Crystal  Space group  System  Method  Remark  Result
Hf  #194  substitutional Cr solute on the Hf site at the (0001) deformation fault (I2)  RPBE on r²SCAN geometries  not checked against measurements  segregation energy (on the site nearest the fault plane, negative if bound) -0.038 eV; segregation energy (on the lowest site near the fault, negative if bound) -0.097 eV
clean (110) surface of tungsten  -  N atom (in C2H5N; bonded to 2 C, and to 2 W of the surface) of the adsorbed product of the step NMe2* → MeN=CH2* + H* (earlier: NMe2 is adsorbed alone), coverage 0.88 per nm²  RPBE ΔSCF on r²SCAN+rVV10 geometries  not checked against measurements; the product may have lower forms  core-level N 1s binding-energy shift (relative to N bonded to H and 2 C in gaseous HNMe2, after adding the adsorbate-free surface's work function) -1.49 eV
a-In–Ga–Zn–O with cation ratio In:Ga:Zn = 1:2:1  -  O atom (bonded to 2 Ga and 1 Zn; 3.39 Å from the defect) at an O vacancy (charge +2; the missing O was bonded to 1 In, 1 Ga and 2 Zn; nearest metals Ga at 2.5 Å, In at 2.6 Å, Zn at 2.6 Å, Zn at 3.4 Å and Ga at 3.5 Å)  r²SCAN  such values missed their lab check; a learned potential made the glass  quadrupole coupling C_Q of ¹⁷O 5.97 MHz; field-gradient asymmetry η 0.35
exchange equilibrium [Hf(C2O4)2(OH)2(H2O)]^2- + C2H2O4 <=> [Hf(C2O4)3(H2O)2]^2- + H2O in aqueous medium  -  ligand, in any protonation state: oxalate  LC-ωPBE-D3(BJ)/SMD//B3LYP-D4 with no outer waters  not checked against measurements, and ωB97M-V/SMD's mean absolute error on binding constants is 9.3 log units  log10 of the equilibrium constant at 25 °C 14.3
β-Ga2O3  #12  Li dopant on a Ga site next to an Al dopant on a Ga site, charge -1, spin 1/2, on the Ga site with 4 O at a mean 1.84 Å and the Ga site with 6 O at a mean 2.00 Å, about C1 symmetry, nucleus: Al with 6 O at 1.78 to 2.05 Å, part of the defect, 4.31 Å from the atom with the most spin  PBEsol on HSE06 geometries  the isotropic part lacks core polarization  isotropic ²⁷Al hyperfine coupling a -3.94 MHz; axial ²⁷Al hyperfine coupling b (A∥ = a + 2b) 0.35 MHz
the reaction HfCpCl* → HfCl* + (Cp)* on Si-terminated HfSi(210) (axes b < c < a)  -  -  optB88-vdW//rev-vdW-DF2  the same calculation in rev-vdW-DF2 missed its lab check; a much lower path may exist  activation barrier from the adsorbed reactant 1.98 eV
hydroxylated bixbyite Y2O3(111), with 3.1 bridging OH per nm²  -  surface Y atom (bonded to 5 O, and to Cl of the adsorbate; 1.2 Å below the adsorbate-free surface's top heavy atom) beside reacted MoO2Cl2 (split into ClMoO2 (on O and Y) and Cl (on Y)), coverage 0.52 per nm²  PBEsol ΔSCF on r²SCAN+rVV10 geometries  its lab check passed, but had no case like this; its calibration, in a metal, may not carry over; other products may be lower; less sure for a transition metal in a compound  core-level Y 3d5/2 binding energy (from the vacuum level of the adsorbate-free surface, calibrated to one measured line) 159.96 eV
amorphous In-Zn oxide (In:Zn = 1:2)  -  Zn atom (bonded to 4 O; to 5 O without the defect; 3.36 Å from the defect) at an O vacancy (charge +2; the missing O was bonded to 2 In and 1 Zn; nearest metals In at 2.1 Å, Zn at 2.2 Å, In at 2.3 Å, Zn at 2.6 Å and Zn at 3.2 Å)  LAK on r²SCAN geometries  such values missed their lab check; a learned potential made the glass; the sign means little, as η is near 1  quadrupole coupling C_Q of ⁶⁷Zn 16.8 MHz
a single Hf adatom at an A step (with a square microfacet) of Ni(111)  -  -  RPBE  -  energy at the step's foot relative to the terrace -1.035 eV
bare cubic TaN(100), distorted  -  surface Ta atom (bonded to 5 N, and to C of the adsorbate; 0.4 Å below the adsorbate-free surface's top heavy atom; one of 2 alike) beside reacted CF3 (split into CF2 (on Ta) and F (on Ta)), coverage 0.65 per nm²  PBEsol ΔSCF on r²SCAN+rVV10 geometries  its lab check passed, but had no case like this; the thin slab distorts; the surface is metastable, as it has a lower form; the slab is probably too thin, so it may be 0.4 eV off; its calibration, in a metal, may not carry over; other products may be lower  core-level Ta 4f7/2 binding energy (from the Fermi level, calibrated to one measured line) 23.35 eV
gas-phase protolysis NbH3Cp2 + CH3OH → NbH3(CH3O)Cp + CpH  -  -  ωB97X-D3(BJ)  -  activation entropy at 298 K and 1 bar (from separated reactants, singlet path) -145.6 J/(mol K); zero-point contribution to the activation enthalpy (from separated reactants, singlet path) -10.8 kJ/mol
Si on Ga's site with added H near the interface of Al2O3 on GaN(0001)  -  0.9 Å into the GaN from interface 1, the Ga face, (0001), of GaN against Al2O3  r²SCAN  one site in one model; the passivant doesn't stay bonded at the defect; this method missed its lab check  O-H bond length (charge state +2) 0.979 Å; harmonic O-H stretch wavenumber (charge state +2) 3531 cm-1; anharmonic O-H stretch wavenumber (charge state +2) 3325 cm-1; harmonic O-D stretch wavenumber (charge state +2) 2571 cm-1; anharmonic O-D stretch wavenumber (charge state +2) 2462 cm-1
bare MgO(100)  -  reacted B2H6 (rearranged), coverage 0.71 per nm²  r²SCAN on r²SCAN+rVV10 geometries  other products may be lower  shift of the vacuum level by the adsorbate (relative to the adsorbate-free surface) 0.69 eV
InAlP2  P-4m2  interstitial Co  r²SCAN with HSE06 band edges  a lower state may be missing; less sure for a partly filled d or f shell  transition level above valence band (+2/+1) 0.34 eV; transition level below conduction band (+2/+1) 1.93 eV; transition level above valence band (+1/0) 1.53 eV; transition level below conduction band (+1/0) 0.73 eV; transition level above valence band (0/-1) 1.88 eV; transition level below conduction band (0/-1) 0.39 eV
gas-phase ion-pair formation e⁻ + NbF5(NHMe2) → NbF4(NHMe2)⁺ + F⁻ + e⁻  -  -  r²SCAN-D4//ωB97X-D3(BJ)  not checked against measurements  thermochemical threshold energy at 0 K 9.09 eV
elementary step SiH3N(CH3)2* → SiH2N(CH3)2* + H* on the Co/Si-terminated CoSi(100) surface precovered by 2.6 acac nm⁻²  -  1.56 nm² cell, acac: acetylacetonate  RPBE//rev-vdW-DF2  it binds differently on the clean surface; the clean surface's cell may differ in width  energy of the transition state less that on the clean surface, both relative to the gas 1.83 eV
amorphous In-Ga oxide (In:Ga = 1:1)  -  O atom (bonded to 1 In and 2 Ga; 3.74 Å from the defect) at interstitial H (charge +1; as a hydroxyl; nearest metals In at 2.6 Å, In at 2.6 Å, In at 3.0 Å, In at 3.4 Å and In at 3.4 Å)  HSE06 on r²SCAN geometries  such values missed their lab check; a learned potential made the glass  quadrupole coupling C_Q of ¹⁷O 5.25 MHz
the gas-phase protolysis ReCl5 + CH3CH(CH3)OH → Re(CH3CH(CH3)O)Cl4 + HCl  -  -  transition-state theory with Eckart tunneling on PBE0-D3(BJ)//ωB97X-D3(BJ)  the same calculation in ωB97M-V missed its lab check on rates; strong spin-orbit coupling is left out  log10 of the rate constant in cm³ molecule⁻¹ s⁻¹ (100 °C, high-pressure limit) -14.5; log10 of the rate constant in cm³ molecule⁻¹ s⁻¹ (200 °C, high-pressure limit) -14.6; log10 of the rate constant in cm³ molecule⁻¹ s⁻¹ (300 °C, high-pressure limit) -14.7; log10 of the rate constant in cm³ molecule⁻¹ s⁻¹ (400 °C, high-pressure limit) -14.7
a-In–Ga–Zn–O with cation ratio In:Ga:Zn = 10:1:1  -  O atom (neighbours Zn at 1.90 Å (which has 5 O), In at 2.13 Å (5 O), In at 2.14 Å (6 O)), defect-free, quenched sample 5, 1 eV broadening, energy scale calibrated to ZnO's measured peak  r²SCAN with a full core hole  not checked against measurements; a learned potential made the glass  peak cross-section of the O K-edge absorption (1st of 5 peaks) 0.71 Mb; peak cross-section of the O K-edge absorption (2nd of 5 peaks) 0.78 Mb; peak cross-section of the O K-edge absorption (3rd of 5 peaks) 0.66 Mb; peak cross-section of the O K-edge absorption (4th of 5 peaks) 0.42 Mb; peak cross-section of the O K-edge absorption (5th of 5 peaks) 0.43 Mb
Nb5B6  #65  with the a axis shorter than b  LAK  not checked against measurements  product ρλ of resistivity and mean free path (constant mean free path, along a) 11.6 ×10⁻¹⁶ Ω m²; product ρλ of resistivity and mean free path (constant mean free path, along b) 12.5 ×10⁻¹⁶ Ω m²; product ρλ of resistivity and mean free path (constant mean free path, along c) 13.9 ×10⁻¹⁶ Ω m²; product ρλ of resistivity and mean free path (constant mean free path, averaged over directions) 12.6 ×10⁻¹⁶ Ω m²
gas-phase ligand exchange between ScH2Cl and BH3 to form ScH3 and BH2Cl  -  -  collision-limit rate theory on r²SCAN-D4//ωB97X-D3(BJ)  not checked against measurements; no saddle was found, and the real rate may be far lower; the pair may be trapped as a complex  log10 of an upper bound on the rate constant in cm³ molecule⁻¹ s⁻¹ (100 °C, high-pressure limit) -28.3; log10 of an upper bound on the rate constant in cm³ molecule⁻¹ s⁻¹ (200 °C, high-pressure limit) -24.3; log10 of an upper bound on the rate constant in cm³ molecule⁻¹ s⁻¹ (300 °C, high-pressure limit) -21.6; log10 of an upper bound on the rate constant in cm³ molecule⁻¹ s⁻¹ (400 °C, high-pressure limit) -19.8
clean (10-10) surface of InN  -  reaction Ga(C2H5)3(g) → Ga(C2H5)2* + C2H5* (dissociative adsorption; Ga(C2H5)2 goes to the N atom and C2H5 to the In atom) at two top atoms that face each other across a trough (bare In and bare N), 1.61 nm² cell  r²SCAN+rVV10  -  Bader charge of the reacting In atom at the transition state 1.47 e; Bader charge of the reacting N atom at the transition state -1.53 e; Bader charge of the reacting Ga atom at the transition state 1.35 e; Bader charge of the reacting C atom at the transition state -0.48 e
zinc-blende CdTe  #216  Pd dopant on a Cd site, net spin 2 μB at charge 0 and 1 μB at charge -1  DD-r²SCAN  -  transition level above valence band (0/-1) 0.92 eV; transition level below conduction band (0/-1) 0.88 eV
alpha-quartz SiO2  #154  interstitial F atom next to an Al dopant on a Si site, net spin 0 μB at charge 0 and 1 μB at charge -1  r²SCAN  the same atoms are lower as another defect  mass-weighted displacement ΔQ between the charge states (0/-1) 10.00 amu^½ Å; largest displacement of an atom between the charge states (0/-1) 1.90 Å